Computed values

According to r2SCAN meta-GGA, oxygen-vacancy–hydrogen complex near the interface of an amorphous La2O3 film on amorphous SiO2 (depth in a-SiO2 = 1.6 Å, relative to interface 1) (remark: one site in one model; a metastable level in HSE06; the same calculation in HSE06 missed its lab check) has a transition level above valence band of amorphous La2O3 (0/-1) of 2.19 eV.